DFT results

a free-standing (201) film of 8 cation layers cut from antipolar orthorhombic (Pbca) ZrO2, indexed on a 10.1 × 5.3 × 5.1 Å cell, with 3 H2O taken up on each face per 75 Å² cell
functional: r²SCAN+rVV10
remark: not checked against measurements
cation layer 1–2 spacing (surface layer = 1, avg. of both sides): 1.589 Å
cation layer 2–3 spacing (surface layer = 1, avg. of both sides): 1.881 Å
cation layer 3–4 spacing (surface layer = 1, avg. of both sides): 1.768 Å
cation layer 4–5 spacing (surface layer = 1, avg. of both sides): 1.806 Å

substrate-free HfO2 film with a thickness of 5 cation layers, cut parallel to the (111) plane of the polar Pca21 crystal, polar c axis, coverage of 5 H2O per 45 Å² on each face
functional: r²SCAN+rVV10
remark: not checked against measurements
separation of cation layers 1 and 2 (layer 1 at the face with positive polarization charge): 2.968 Å
separation of cation layers 2 and 3 (layer 1 at the face with positive polarization charge): 2.963 Å
separation of cation layers 3 and 4 (layer 1 at the face with positive polarization charge): 2.959 Å
separation of cation layers 4 and 5 (layer 1 at the face with positive polarization charge): 2.953 Å